Relaxed structures from a DFT study of one Ca atom on free-standing monolayer h-BN with a Stone-Wales defect

They can include metastable forms and reference structures, such as a clean host or a free molecule. Learned potentials proposed many of the starting structures, and made any amorphous part.

A slab (B36CaN36), relaxed in r2SCAN+rVV10:
73
Lattice="14.9964 0 0 -7.4982 12.9873 0 0 0 14" pbc="T T F"
N 6.805 10.278 5.772
B 5.559 11.016 5.804
B 7.98 11.136 5.823
N 4.306 10.36 5.886
B 7.222 12.605 5.913
B 6.856 8.878 5.961
N 5.718 12.442 5.982
N 5.601 8.199 6.071
N 8.14 8.233 6.116
B 4.345 8.934 6.07
B 3.11 11.144 6.104
B 12.012 0.272 6.23
B 9.35 9.027 6.216
N -5.714 10.5 6.172
N 3.197 12.587 6.212
B 8.172 6.802 6.307
N 3.107 8.275 6.341
N 1.849 10.457 6.269
B 9.438 0.329 6.388
N 6.919 6.094 6.409
N 9.431 6.092 6.425
B 5.65 6.803 6.365
N -4.39 8.309 6.402
B 1.859 9.02 6.392
B 0.604 11.191 6.4
N 0.644 12.631 6.439
N 12.052 1.717 6.495
N 9.478 1.768 6.495
B 10.764 2.46 6.521
B 9.464 4.645 6.517
B 10.657 6.847 6.474
B -3.166 9.069 6.492
N -3.213 10.531 6.502
N -0.668 10.498 6.489
B -1.934 11.225 6.54
B -4.499 11.267 6.456
B 6.88 0.366 6.582
B 8.213 2.495 6.582
N 8.206 3.937 6.567
N 10.729 3.914 6.569
B 6.947 4.666 6.592
N -3.084 6.12 6.622
N 4.411 6.142 6.635
B 3.152 6.872 6.63
N -1.905 8.34 6.592
N 0.609 8.331 6.587
B -0.652 9.055 6.556
N -1.919 12.667 6.62
N 6.937 1.802 6.663
B 11.966 4.655 6.669
B -1.867 6.891 6.688
N -4.526 12.73 6.713
B 4.314 0.41 6.778
N 0.302 0.566 6.805
B 13.305 2.444 6.754
B 5.696 2.535 6.816
N -1.765 3.928 6.833
N 5.695 3.978 6.791
B 0.638 6.905 6.794
B 1.794 0.647 6.942
B 4.454 4.733 6.875
N -0.612 6.186 6.859
N 1.911 6.209 6.899
N 4.43 1.846 6.958
N -0.339 1.878 6.997
B -0.576 4.748 7.001
B 1.956 4.803 7.146
B 3.251 2.643 7.186
N 3.219 4.075 7.161
N 2.007 1.994 7.324
B 0.772 2.72 7.263
N 0.697 4.126 7.271
Ca 6.906 11.702 8.228

A slab (B36CaN36), relaxed in r2SCAN+rVV10:
73
Lattice="14.9964 0 0 -7.4982 12.9873 0 0 0 14" pbc="T T F"
Ca 0.624 1.608 5.561
N 6.751 10.244 6.801
B 5.514 10.999 6.922
B 7.912 11.084 6.943
N 5.639 12.428 7.019
B 7.126 12.562 7.006
B 6.803 8.863 7.078
N 4.264 10.344 7.092
N 8.088 8.215 7.237
N -5.765 10.477 7.237
B 11.964 0.247 7.304
N 5.554 8.188 7.28
B 4.303 8.927 7.298
B 9.299 9.007 7.302
B 3.067 11.128 7.285
N 3.142 12.574 7.34
B 9.388 0.315 7.511
N 9.382 6.078 7.549
B 8.121 6.791 7.454
N -4.436 8.293 7.494
N 1.803 10.444 7.463
B -4.558 11.244 7.534
N 12.004 1.708 7.554
N 9.428 1.757 7.605
B 10.714 2.448 7.608
B 9.414 4.633 7.639
N 6.872 6.083 7.601
B 5.605 6.798 7.588
B 10.608 6.834 7.578
N 3.064 8.269 7.59
B 1.815 9.011 7.611
B -3.216 9.054 7.596
N -3.266 10.517 7.6
N -0.719 10.485 7.636
B 0.556 11.178 7.557
N 0.592 12.619 7.573
B 6.83 0.353 7.71
B 8.165 2.483 7.714
N 8.157 3.925 7.714
N 10.682 3.902 7.663
N -3.131 6.108 7.728
N -1.954 8.328 7.724
B -0.701 9.044 7.716
B -1.987 11.211 7.657
N -1.972 12.655 7.736
N 0.279 0.584 7.765
N 6.886 1.79 7.803
B 13.244 2.444 7.778
B 11.915 4.646 7.762
B 6.899 4.655 7.772
B -1.917 6.88 7.818
N 0.561 8.322 7.789
N -4.58 12.715 7.797
B 4.264 0.396 7.89
N -0.356 1.886 7.94
N -1.811 3.919 7.917
N 4.368 6.137 7.886
B 3.11 6.869 7.879
B 1.74 0.62 8.032
B 5.65 2.522 7.978
N 5.649 3.966 7.988
N -0.663 6.176 8.021
B 0.59 6.897 7.997
N 4.38 1.831 8.107
B -0.629 4.74 8.139
B 4.411 4.725 8.1
N 1.864 6.204 8.136
B 3.208 2.632 8.337
N 1.953 1.978 8.407
B 0.729 2.719 8.354
N 0.642 4.116 8.439
N 3.171 4.062 8.375
B 1.909 4.797 8.358

A slab (B36CaN36), relaxed in r2SCAN+rVV10:
73
Lattice="14.9964 0 0 -7.4982 12.9873 0 0 0 14" pbc="T T F"
Ca 6.814 11.808 5.071
N 6.767 10.265 7.132
B 6.826 8.868 7.405
B 5.531 11 7.382
N 4.281 10.356 7.493
B 7.948 11.118 7.453
N 5.679 12.434 7.486
N 5.573 8.194 7.586
N 8.109 8.228 7.603
B 4.317 8.926 7.635
B 9.325 9.02 7.747
N -5.738 10.482 7.744
B 3.082 11.141 7.703
B 7.161 12.536 7.723
B 11.978 0.271 7.785
B 8.142 6.799 7.821
N 3.168 12.586 7.785
N 6.89 6.088 7.931
B 5.622 6.798 7.897
N -4.418 8.301 7.949
N 3.079 8.271 7.907
N 1.822 10.456 7.861
B 9.404 0.327 7.962
N 9.401 6.088 7.958
B 10.629 6.841 8.018
B 1.831 9.017 7.97
B 0.573 11.188 7.986
N 0.613 12.627 8.021
N 12.027 1.71 8.058
N 9.449 1.764 8.06
B 8.181 2.491 8.142
B 10.737 2.455 8.085
N 8.176 3.933 8.114
N 10.701 3.909 8.126
B 9.434 4.641 8.062
B 6.916 4.661 8.133
B -3.198 9.065 8.063
B -0.682 9.052 8.133
N -3.245 10.525 8.091
N -0.698 10.495 8.073
B -1.968 11.221 8.127
B -4.539 11.259 8.051
B 6.845 0.362 8.162
N 6.905 1.799 8.232
B 11.939 4.651 8.229
N -3.112 6.115 8.179
N 4.385 6.141 8.187
B 3.124 6.867 8.189
N -1.934 8.337 8.163
N 0.581 8.329 8.16
N -1.953 12.663 8.206
B 13.285 2.441 8.323
N 5.666 3.975 8.345
B -1.896 6.887 8.252
N -4.565 12.724 8.309
B 4.274 0.404 8.365
N 0.279 0.597 8.381
B 5.662 2.531 8.383
N -1.793 3.925 8.401
B 4.426 4.731 8.434
N -0.641 6.185 8.424
B 0.609 6.902 8.362
B 1.75 0.648 8.542
N 4.398 1.844 8.537
N 1.884 6.208 8.463
N -0.36 1.885 8.556
B -0.604 4.747 8.571
N 3.192 4.077 8.733
B 1.928 4.804 8.719
B 3.22 2.643 8.772
B 0.746 2.726 8.849
N 1.979 1.998 8.93
N 0.669 4.131 8.85

A slab (B36CaN36), relaxed in r2SCAN+rVV10:
73
Lattice="14.9964 0 0 -7.4982 12.9873 0 0 0 14" pbc="T T F"
Ca 1.661 0.169 5.426
N 6.768 10.241 6.854
B 5.533 10.994 6.969
B 7.926 11.08 7.016
B 6.822 8.857 7.104
N 4.28 10.338 7.104
N 5.667 12.421 7.098
B 7.139 12.549 7.153
N 5.571 8.178 7.277
N 8.108 8.207 7.269
B 4.318 8.918 7.294
N -5.74 10.466 7.31
B 3.085 11.123 7.307
B 11.987 0.247 7.364
B 9.32 8.991 7.358
N 3.164 12.568 7.379
B 9.409 0.309 7.548
B 8.14 6.78 7.478
N 1.82 10.438 7.478
N 9.449 1.749 7.647
N 12.028 1.701 7.621
N 6.889 6.072 7.603
N 9.401 6.069 7.59
B 5.62 6.785 7.578
B 10.628 6.821 7.633
N -4.417 8.283 7.555
N 3.079 8.258 7.577
B 1.832 9.003 7.615
B -4.537 11.225 7.612
B 0.575 11.172 7.583
N 0.611 12.612 7.604
B 6.85 0.349 7.738
B 10.739 2.439 7.664
B 8.185 2.475 7.744
N 8.176 3.916 7.74
N 10.702 3.893 7.72
B 9.435 4.623 7.68
B -3.197 9.042 7.662
N -3.248 10.509 7.674
N -0.702 10.48 7.671
B -1.967 11.206 7.703
N 0.307 0.603 7.831
N 6.903 1.784 7.826
B 6.917 4.646 7.783
B 11.939 4.633 7.825
N -3.111 6.098 7.788
N -1.936 8.32 7.777
N 0.578 8.314 7.805
B -0.682 9.036 7.752
N -4.577 12.723 7.794
N -1.956 12.651 7.762
B 4.286 0.401 7.909
B 13.281 2.428 7.867
N 4.382 6.124 7.867
B -1.896 6.869 7.87
B 3.124 6.856 7.867
B 5.665 2.517 7.998
N -1.79 3.909 7.987
N 5.664 3.958 7.995
B 0.608 6.888 8.015
N 4.394 1.826 8.14
N -0.343 1.877 8.071
B 4.424 4.714 8.098
N -0.643 6.168 8.059
N 1.881 6.193 8.138
B 1.739 0.634 8.151
B -0.606 4.729 8.194
B 3.217 2.623 8.411
N 3.188 4.054 8.396
B 1.924 4.788 8.388
B 0.741 2.708 8.46
N 0.662 4.112 8.503
N 1.973 1.969 8.574

A slab (B36CaN36), relaxed in r2SCAN+rVV10:
73
Lattice="14.9964 0 0 -7.4982 12.9873 0 0 0 14" pbc="T T F"
N 8.11 8.269 5.612
B 6.84 8.943 5.588
N 6.813 10.367 5.572
B 8.118 6.828 5.729
N 5.589 8.243 5.662
B 4.351 8.984 5.744
B 9.339 9.045 5.69
N -5.683 10.505 5.741
B 8.014 11.155 5.659
N 6.866 6.103 5.792
N 9.37 6.117 5.818
B 3.108 6.846 5.841
B 5.604 6.81 5.758
B 10.603 6.873 5.809
N -4.406 8.323 5.779
N 3.099 8.289 5.792
N 4.35 10.426 5.848
N 1.859 6.148 5.916
N 4.355 6.11 5.856
N -3.143 6.16 5.864
N -0.64 6.171 5.918
B -1.894 6.887 5.87
B 0.61 6.879 5.894
N -1.906 8.335 5.87
N 0.603 8.323 5.877
B -0.651 9.046 5.918
B 1.858 9.029 5.87
B -3.164 9.058 5.874
B 5.608 11.1 5.889
N 8.13 3.953 6.024
B 4.362 4.678 6.03
B 6.872 4.668 5.957
B 9.382 4.674 5.961
B 11.869 4.718 5.985
N -3.183 10.502 6.012
N -0.652 10.487 6.017
N 1.866 10.473 5.963
B 0.612 11.193 6.045
B 3.129 11.176 5.986
B 8.138 2.514 6.133
N -1.883 4.028 6.097
N 5.619 3.958 6.075
N 10.637 3.957 6.064
B -0.626 4.734 6.08
B 1.868 4.716 6.102
B -4.455 11.23 6.079
B -1.915 11.204 6.092
N 0.642 12.632 6.141
N 3.197 12.619 6.137
B 6.869 0.361 6.19
B 9.416 0.351 6.159
N 6.878 1.802 6.195
N 9.405 1.794 6.183
B 5.615 2.52 6.212
B 10.664 2.51 6.206
N 0.626 4.028 6.241
N 3.116 3.984 6.186
N -1.9 12.641 6.214
B 11.998 0.326 6.264
B 4.331 0.368 6.348
N 5.759 12.489 6.327
N 4.36 1.815 6.365
N 11.936 1.791 6.389
B 3.107 2.555 6.421
B 7.383 12.527 6.376
B 13.16 2.634 6.487
N -4.44 12.644 6.451
N 1.876 1.883 6.739
B 0.602 2.64 6.69
B 1.871 0.424 6.905
N -0.661 2.095 7.012
N -6.833 12.849 7.49
Ca 13.853 0.575 8.428

A slab (B36CaN36), relaxed in r2SCAN+rVV10:
73
Lattice="14.9964 0 0 -7.4982 12.9873 0 0 0 14" pbc="T T F"
B 1.875 0.382 5.243
B 9.37 0.382 5.242
B 11.868 0.383 5.224
B 14.374 0.383 5.226
N -0.625 1.824 5.23
N 1.874 1.824 5.246
N 9.372 1.824 5.245
N 11.871 1.824 5.229
B 0.626 2.547 5.243
B 10.62 2.547 5.242
B 13.121 2.547 5.236
N -1.875 3.989 5.246
N 0.624 3.989 5.25
N 10.621 3.989 5.25
N 5.623 8.318 5.247
B 4.373 9.037 5.244
B 6.873 9.037 5.244
N -5.625 10.482 5.248
N 1.874 10.482 5.247
N 4.373 10.482 5.23
N 6.872 10.482 5.23
B 3.122 11.203 5.236
B 5.623 11.2 5.225
B 8.123 11.203 5.237
N -6.874 12.647 5.231
N 0.624 12.647 5.25
N 3.123 12.647 5.229
N 5.623 12.647 5.233
B 4.373 0.381 5.255
B 6.872 0.381 5.255
N 4.373 1.824 5.255
N 6.872 1.824 5.255
B 3.124 2.546 5.253
B 5.623 2.546 5.257
B 8.122 2.546 5.253
N 3.124 3.989 5.255
N 5.623 3.989 5.257
N 8.122 3.989 5.255
B -0.625 4.71 5.252
B 1.874 4.71 5.255
B 4.373 4.71 5.257
B 6.872 4.71 5.257
B 9.372 4.71 5.255
B 11.871 4.71 5.252
N -3.125 6.153 5.257
N -0.626 6.153 5.257
N 1.874 6.153 5.257
N 4.373 6.153 5.256
N 6.872 6.153 5.256
N 9.372 6.153 5.257
B -1.875 6.875 5.259
B 0.624 6.875 5.258
B 3.123 6.874 5.256
B 5.623 6.874 5.254
B 8.122 6.874 5.256
B 10.622 6.875 5.259
N -4.375 8.318 5.258
N -1.875 8.318 5.261
N 0.624 8.318 5.258
N 3.124 8.318 5.251
N 8.122 8.318 5.251
B -3.125 9.039 5.26
B -0.626 9.039 5.259
B 1.874 9.039 5.253
B 9.372 9.039 5.253
N -3.125 10.482 5.258
N -0.626 10.482 5.258
B -4.375 11.204 5.253
B -1.875 11.204 5.258
B 0.624 11.204 5.252
N -4.375 12.647 5.251
N -1.875 12.647 5.257
Ca 5.592 12.619 8.775

A slab (B36CaN36), relaxed in r2SCAN+rVV10:
73
Lattice="14.9964 0 0 -7.4982 12.9873 0 0 0 14" pbc="T T F"
B 1.873 0.368 5.233
B 11.865 0.367 5.228
B 14.362 0.368 5.213
N -0.631 1.809 5.222
N 1.869 1.809 5.236
N 11.866 1.809 5.239
B 0.619 2.532 5.238
B 13.115 2.532 5.241
N 4.369 10.467 5.235
N 6.868 10.467 5.228
B 3.118 11.189 5.243
B 5.617 11.188 5.223
B 8.118 11.185 5.231
N -6.879 12.632 5.23
N -4.379 12.632 5.249
N 3.119 12.632 5.238
N 5.618 12.632 5.211
B 4.37 0.367 5.264
B 6.868 0.366 5.272
B 9.367 0.366 5.255
N 4.369 1.809 5.264
N 6.868 1.809 5.274
N 9.367 1.809 5.261
B 3.12 2.532 5.256
B 5.619 2.531 5.274
B 8.118 2.531 5.274
B 10.616 2.531 5.259
N -1.88 3.974 5.263
N 0.619 3.973 5.257
N 3.119 3.974 5.265
N 5.618 3.974 5.277
N 8.118 3.974 5.282
N 10.617 3.974 5.276
B -0.631 4.696 5.269
B 1.869 4.696 5.266
B 4.369 4.695 5.273
B 6.868 4.695 5.282
B 9.367 4.695 5.285
B 11.866 4.695 5.279
N -3.13 6.138 5.294
N -0.631 6.138 5.285
N 1.869 6.138 5.274
N 4.368 6.138 5.272
N 6.868 6.138 5.281
N 9.367 6.138 5.292
B -1.88 6.86 5.294
B 0.619 6.86 5.281
B 3.119 6.86 5.271
B 5.618 6.859 5.271
B 8.117 6.859 5.283
B 10.617 6.859 5.295
N -4.38 8.303 5.292
N -1.88 8.303 5.297
N 0.619 8.303 5.282
N 3.119 8.303 5.263
N 5.618 8.303 5.257
N 8.117 8.303 5.271
B -3.13 9.024 5.292
B -0.63 9.024 5.288
B 1.869 9.024 5.268
B 4.368 9.024 5.252
B 6.868 9.022 5.253
B 9.367 9.023 5.274
N -5.629 10.467 5.252
N -3.13 10.468 5.282
N -0.631 10.467 5.282
N 1.869 10.467 5.259
B -4.379 11.188 5.263
B -1.88 11.189 5.281
B 0.619 11.189 5.269
N -1.88 12.632 5.274
N 0.619 12.632 5.265
Ca -6.992 12.674 8.789

A slab (B36CaN36), relaxed in r2SCAN+rVV10:
73
Lattice="14.9964 0 0 -7.4982 12.9873 0 0 0 14" pbc="T T F"
N 1.107 0.533 5.519
B -6.968 12.41 5.75
B 8.006 10.96 6.534
B 2.031 0.672 6.618
N -5.677 10.437 6.838
B -4.422 11.225 6.886
N -4.391 12.688 6.917
N 6.81 10.384 7.024
B 9.34 8.998 7.128
N -3.184 10.49 7.074
B 4.359 0.376 7.246
N -4.409 8.301 7.228
B -3.167 9.037 7.174
N 4.312 10.416 7.209
N -0.671 10.47 7.245
B -1.917 11.195 7.191
B 5.542 11.159 7.167
B -1.91 6.87 7.35
B 10.597 6.852 7.349
N -1.92 8.317 7.257
N 0.583 8.306 7.324
N 8.096 8.275 7.265
B -0.665 9.028 7.265
B 1.835 9.018 7.322
B 4.327 8.992 7.31
B 6.828 8.959 7.251
N 1.83 10.457 7.297
B 0.587 11.185 7.3
B 3.084 11.174 7.284
N -1.902 12.633 7.286
B 11.9 0.321 7.444
B 6.855 0.36 7.382
B 9.363 0.35 7.406
N -3.153 6.142 7.387
N 9.355 6.123 7.426
N -0.659 6.157 7.414
B 8.104 6.832 7.405
B 0.592 6.865 7.399
N 3.082 8.285 7.371
N 5.585 8.267 7.386
N 5.598 12.535 7.378
N 0.6 12.625 7.361
N 3.106 12.614 7.358
N 1.865 1.819 7.502
N 4.36 1.807 7.462
N 6.861 1.799 7.475
N 9.369 1.792 7.486
B 5.614 2.522 7.52
B 8.121 2.513 7.503
B 10.639 2.501 7.535
N -1.895 3.989 7.536
N 0.613 4.018 7.52
N 8.112 3.958 7.534
N 10.613 3.957 7.519
B -0.652 4.713 7.496
B 1.855 4.711 7.545
B 9.366 4.673 7.496
B 11.857 4.691 7.476
N 1.847 6.148 7.479
N 4.347 6.125 7.541
N 6.854 6.121 7.508
B 5.596 6.832 7.485
B 3.094 6.851 7.468
N 11.886 1.78 7.597
B 3.116 2.539 7.58
B 0.584 2.581 7.638
N 3.107 3.977 7.65
N 5.609 3.963 7.596
B 4.357 4.686 7.605
B 6.862 4.676 7.552
B 13.144 2.532 7.702
N -0.604 1.917 7.945
Ca 7.446 12.935 8.481

A slab (B36CaN36), relaxed in r2SCAN+rVV10:
73
Lattice="14.9964 0 0 -7.4982 12.9873 0 0 0 14" pbc="T T F"
Ca 6.89 10.563 5.223
B 4.374 0.38 8.742
B 6.872 0.38 8.737
B 9.371 0.38 8.742
N 1.874 1.823 8.747
N 4.373 1.823 8.739
N 6.872 1.823 8.736
N 9.372 1.823 8.739
N 11.871 1.823 8.747
B 0.624 2.545 8.745
B 3.124 2.545 8.74
B 5.623 2.544 8.737
B 8.122 2.544 8.737
B 10.621 2.545 8.74
B 13.121 2.545 8.745
N -1.876 3.987 8.739
N 0.624 3.987 8.738
N 3.123 3.987 8.738
N 5.623 3.987 8.739
N 8.122 3.987 8.739
N 10.621 3.987 8.738
B -0.626 4.709 8.737
B 1.874 4.709 8.737
B 4.373 4.708 8.74
B 6.872 4.708 8.741
B 9.372 4.708 8.74
B 11.871 4.709 8.737
N -3.125 6.152 8.738
N -0.626 6.152 8.735
N 1.874 6.152 8.738
N 4.373 6.152 8.746
N 9.372 6.152 8.746
B -1.876 6.873 8.736
B 0.624 6.873 8.736
B 3.123 6.873 8.744
B 10.621 6.873 8.744
N -1.876 8.317 8.738
N 0.624 8.317 8.737
B -3.125 9.038 8.744
B -0.626 9.038 8.737
B 1.873 9.038 8.744
N -3.125 10.481 8.746
N -0.626 10.481 8.737
N 1.873 10.481 8.746
B -1.875 11.203 8.74
B 0.623 11.203 8.74
N -1.876 12.646 8.739
N 0.624 12.646 8.739
B 1.875 0.381 8.755
B 11.869 0.381 8.756
B 14.37 0.381 8.765
N -0.626 1.823 8.752
N 6.872 6.152 8.751
B 5.622 6.872 8.754
B 8.122 6.872 8.754
N -4.375 8.317 8.75
N 3.123 8.317 8.75
N 5.623 8.316 8.769
N 8.122 8.316 8.769
B 4.372 9.037 8.762
B 6.872 9.034 8.775
B 9.373 9.037 8.763
N -5.625 10.481 8.771
N 4.373 10.481 8.77
N 6.872 10.481 8.769
B -4.373 11.203 8.755
B 3.122 11.203 8.755
B 5.619 11.205 8.777
B 8.126 11.205 8.777
N -6.874 12.646 8.771
N -4.375 12.646 8.752
N 3.123 12.646 8.752
N 5.622 12.646 8.771
